Computed values

Task: estimate the r2SCAN + spin-orbit coupling result for holes in Y3NbO7 (P-1).
Answer: Seebeck coefficient at 600 K and a carrier concentration of 1e+18 cm⁻³ 784 uV/K, Seebeck coefficient at 600 K and a carrier concentration of 1e+19 cm⁻³ 586 uV/K, Seebeck coefficient at 600 K and a carrier concentration of 1e+20 cm⁻³ 388 uV/K and Seebeck coefficient at 600 K and a carrier concentration of 1e+21 cm⁻³ 197 uV/K

Q: What does r2SCAN + spin-orbit coupling give for holes in sulvanite Cu₃NbTe₄ (remark: The undoped crystal's own electrons and holes change the coefficient by 10 μV/K or more up to 10¹⁸ per cm³ at 900 K, and the second set's often at heavier doping and lower temperature too. Those values hang on the gap, and on giving electrons and holes the same relaxation time. r2SCAN usually makes a gap too narrow. HSE06 gives these bands a gap of 1.41 eV)?
A: The Seebeck coefficient at 600 K and a carrier concentration of 1e+18 cm⁻³ is 562 uV/K, the Seebeck coefficient at 600 K and a carrier concentration of 1e+19 cm⁻³ is 366 uV/K, the Seebeck coefficient at 600 K and a carrier concentration of 1e+20 cm⁻³ is 187 uV/K and the Seebeck coefficient at 600 K and a carrier concentration of 1e+21 cm⁻³ is 82 uV/K.